Simulation summary

Compound; Symmetry; Method; Pressure coefficient of the band gap dE_g/dP [meV/GPa]; Theoretical derivative of the band gap with respect to ln V [eV]; Theoretical derivative of the smallest direct gap with respect to ln V [eV]; Bulk modulus (K) [GPa]
C22H24N4O4Zn; P-1; r2SCAN+rVV10; -94.4; 1.06; 0.94; 11.3